Calculated properties

clean MgO(100), reaction Mg* + 2 HCl(g) + TMEDA(g) → Mg vacancy holding 2 H + MgCl2(TMEDA)(g) (TMEDA = tetramethylethylenediamine) at a top Mg atom (originally bonded to 5 O), simulation cell with a 1.41 nm² cross-section parallel to the surface
functional: ωB97M-V//r2SCAN+rVV10
remark: not checked against measurements
overall reaction energy per removed atom: -1.32 eV